Calculated properties

1. CrB2O4 (P21/c): r²SCAN+U density 3.01 g/cc, energy relative to competing phases 89 meV atom⁻¹
2. Mn3Cu2Ca3O12 (P1): r²SCAN+U density 4.31 g/cc, energy relative to competing phases 91 meV atom⁻¹
3. NiMn2Cl6 (C2/m): PBE density 3.22 g/cc, energy relative to competing phases 28 meV atom⁻¹, atomisation energy per atom 3.29 eV atom⁻¹
4. Cs2NiO3 (Cmcm): r²SCAN+U density 5.43 g/cc, energy relative to competing phases 127 meV atom⁻¹
5. PtNi3Cs4O8 (Cm): r2SCAN density 4.74 g/cc, energy relative to competing phases 14 meV atom⁻¹, atomisation energy per atom 4.07 eV atom⁻¹
6. RePdKO5 (Imma): r2SCAN density 6.02 g/cc, energy relative to competing phases 181 meV atom⁻¹, atomisation energy per atom 4.84 eV atom⁻¹, density of states at the Fermi level 0.15 per eV per atom
7. calcium carbide-III (C2/m): r2SCAN density 2.20 g/cc, energy relative to competing phases -28 meV atom⁻¹, atomisation energy per atom 5.91 eV atom⁻¹ [experiment: density 2.17 g/cm³ (III, X-ray density)]
8. Rb2CuInCl6 (R3): r²SCAN+rVV10 density 3.56 g/cc, energy relative to competing phases 29 meV atom⁻¹, atomisation energy per atom 3.29 eV atom⁻¹
9. Mn3Li2Te4 (I-42m): r²SCAN+rVV10 density 4.46 g/cc, energy relative to competing phases 15 meV atom⁻¹, atomisation energy per atom 3.38 eV atom⁻¹
10. AlBeSc (Cmcm): PBE density 2.87 g/cc, energy relative to competing phases 79 meV atom⁻¹, atomisation energy per atom 4.04 eV atom⁻¹, density of states at the Fermi level 0.74 per eV per atom
11. SnTiF8 (P2/c): r²SCAN+rVV10 density 4.04 g/cc, energy relative to competing phases 54 meV atom⁻¹, atomisation energy per atom 4.65 eV atom⁻¹
12. double perovskite RuCrSr2O6 (Fm-3m): r²SCAN+rVV10 density 6.07 g/cc, energy relative to competing phases -59 meV atom⁻¹, atomisation energy per atom 5.63 eV atom⁻¹
13. LuOF (lutetium oxyfluoride) (P4/nmm): r2SCAN density 10.60 g/cc, atomisation energy per atom 6.70 eV atom⁻¹
14. Mn2SrCsSb4 (P4mm): r2SCAN density 5.32 g/cc, energy relative to competing phases 17 meV atom⁻¹, atomisation energy per atom 2.97 eV atom⁻¹, density of states at the Fermi level 0.27 per eV per atom
15. Ti2CSb2 (P63/mmc): PBE density 5.70 g/cc, energy relative to competing phases 8 meV atom⁻¹, atomisation energy per atom 5.32 eV atom⁻¹, density of states at the Fermi level 0.45 per eV per atom
16. ZrTh2Te7 (P21/m), NSP calculation: r²SCAN+rVV10 density 7.64 g/cc, atomisation energy per atom 4.72 eV atom⁻¹, density of states at the Fermi level 0.22 per eV per atom